HfZrMoTe6 (P3m1) was studied in r²SCAN+rVV10, where its heat of formation equals -0.7 eV/atom.
Within SCAN, Mo2IrNi (Pmmm) (remark: doubtful: it includes the strain energy of another functional's geometry) is found to have a heat of formation of -0.2 eV/atom.
Within PBEsol, the Ti-Zn-Al compound Ti$_6$ZnAl (Pm$\bar{3}$, #200) is found to have a heat of formation of -0.2 eV/atom.
magnesium mercury zinc telluride (MgHg$_2$Zn$_3$Te$_6$) (P3m1, #156) was studied in PBEsol, where its heat of formation equals -0.4 eV/atom.
Within LDA, Au$_2$CdSiTe$_4$ (I$\bar{4}$2m, #121) (remark: doubtful: it includes the strain energy of another functional's geometry) is found to have a heat of formation of 0.0 eV/atom.
HfVCS (P-6m2) was studied in PBEsol+SOC (remark: doubtful: it includes the strain energy of another functional's geometry), where its heat of formation equals -1.1 eV/atom.
Within PET-MAD-S 1.6 (machine-learned potential), Sr$_2$NF (Fd$\bar{3}$m, #227) is found to have a heat of formation of -2.1 eV/atom.
Lu$_2$SiS (R$\bar{3}$m, #166) was studied in BEEF-vdW, where its heat of formation equals -1.3 eV/atom.